Calculated properties

| Crystal | Space group | Case | Functional | Remark | Result |
|---|---|---|---|---|---|
| NbC (niobium(IV) carbide) | Fm3̄m | germanium diffusion by exchange with a vacancy, on the Nb sublattice, in a pair with one Nb vacancy | DFT (r2SCAN) | - | Bader atomic charge of germanium in the transition-state configuration 1.17 e; magnetic moment of Ge at the transition state 0 μB; relaxation volume ΔV_rel at the transition state 5.4 Å³; closest Ge-C contact in the saddle-point configuration 1.96 Å; closest Ge-Nb contact in the saddle-point configuration 2.54 Å |
| silicon-rich amorphous SiN:H containing 13 at.% hydrogen (modeled as Si₅₂N₅₆H₁₆) | - | one NH3 molecule, at one cell's bottleneck, in a ring of 8 Si and 7 N atoms, centred 1.47 Å from the nearest atom of the undisturbed glass, closest contact H to H 1.57 Å, at the transition state | r²SCAN+rVV10 | the glass is a bond-switching model; for the intact gas, which may also react with the glass; one of the path's saddles is unconfirmed, so the barrier may be too low; a lower path may be missing | highest harmonic frequency of the guest (host atoms fixed) 3560 cm^-1; guest harm. vib. freq. (2nd highest, glass fixed) 3540 cm^-1; ω_harm of the guest (3rd highest mode, fixed host) 3430 cm^-1; harmonic wavenumber ν̃ of the 4th highest guest mode in a rigid glass matrix 1650 cm^-1; harmonic wavenumber ν̃ of the 5th highest guest mode in a rigid glass matrix 1620 cm^-1; harmonic wavenumber ν̃ of the 6th highest guest mode in a rigid glass matrix 1190 cm^-1 |
| VSi₂ (vanadium disilicide) | P6₂22 | Sᵢ migration, kick-out of Si by S, fastest direction, within the (001) plane | r²SCAN + harmonic transition-state theory | not checked against measurements; an unconverged hop may be higher; most of the impurity would be trapped at vacancies, so a measured diffusivity would be lower; reaching this path from the most stable site may cost more | common logarithm of the diffusion constant in m² s⁻¹ at 100 °C -15.4; common logarithm of the diffusion constant in m² s⁻¹ at 400 °C -11.5; common logarithm of the diffusion constant in m² s⁻¹ at 800 °C -9.7; apparent activation energy of the diffusion coefficient at 400 °C 0.64 eV; log₁₀[D₀/(m² s⁻¹)] at 400 °C -6.7 |
| amorphous In-Zn-O with In:Zn = 1:5 | - | Zn atom (bonded to 4 O; 2.36 Å from the defect) at an O vacancy holding two H (charge +2; as one H on metal and a hydroxyl; the missing O was bonded to 2 In and 2 Zn; nearest metals Zn at 1.9 Å, Zn at 1.9 Å, In at 2.6 Å, In at 2.9 Å and Zn at 3.3 Å) | DFT (r2SCAN) | not checked against measurements; a learned potential made the glass; without the cell's charged background, about 0.2 eV higher per unit of positive charge; with the core hole its sign may differ | initial-state contribution to the Zn 1s binding energy shift from the average over Zn atoms in the defect-free film 0.03 eV; Zn 1s binding energy shift without final-state effects, relative to the same atom in the absence of the defect -0.15 eV |
| shorted FeCAP made of (001)-oriented Pca21 HfO₂ and Mo(110) electrodes | - | 8 cation planes thick, bcc Mo strained to fit the film, abrupt single-domain model, polarization counted from cubic fluorite, with 1/2 N added for each outermost cation at its top interface, polarized away from the top interface, at the interface that the polarization points toward | r²SCAN+rVV10 | not checked against measurements | height of the first electrode layer above the film's outermost cations 2.58 Å; buckling of the first electrode layer 0.39 Å; total Bader charge in the interface-side half of the electrode slab -0.27 e/nm²; mean QTAIM charge of the outermost O atoms in the film -1.26 e; maximum height of the film's O atoms above its outermost cation plane 0.85 Å |
| (112̄0) facet of α-AlF₃ | - | ligand transfer F* + Hhfac → hfac* + HF, which hands hfac to a top Al atom (originally bonded to 5 F), 1.39 nm² surface cell | RPBE//r²SCAN+rVV10 | not checked against measurements | pre-reaction adsorption energy, negative for a bound state -0.28 eV; ΔEr from isolated reactants to desorbed products -0.05 eV; reaction energy with products still adsorbed, relative to the separated reactants 0.60 eV |
| hydroxylated monoclinic HfO2(-111), with 2.3 terminal OH and 2.3 bridging OH per nm² | - | N atom (in C4H12NSi; bonded to 2 C and Si, and to Hf of the surface) of the adsorbed product of the step O-H* + SiH2(NEt2)2 → O-SiH2(NEt2)* + HNEt2, coverage 0.76 per nm² | HSE06 ΔSCF on r²SCAN+rVV10 geometries | its lab check passed, but had no case like this; the product may have lower forms | N 1s BE (vs. E_vac of the adsorbate-free surface, one-point calibration to experiment) 403.84 eV |
| diamond (carbon) | - | substitutional yttrium atom, charge +2, spin 3/2, about C3v symmetry, nucleus: C with 4 C at 1.51 to 1.57 Å and 1 Y at 2.39 Å, 1.51 Å from the atom with the most spin, mean of 3 alike | PBEsol on HSE06 geometries | the ground state is unsure | carbon-13 contact hyperfine coupling -3.12 MHz; b(¹³C) (where A∥ = a + 2b) 0.80 MHz; Voronoi atomic spin population ρ 0.016 electrons |